DFT results

Compound & Symmetry & System & Functional & V/N [Å^3/atom] \\
\hline
ordered Mg$_{0.5}$Zn$_{0.5}$O & Cmmm & -1.5% biaxial strain in the (001) plane & PBEsol & 12.2 \\
ordered AgGaS$_{0.5}$Se$_{1.5}$ & R3m & - & rVV10 & 23.9 \\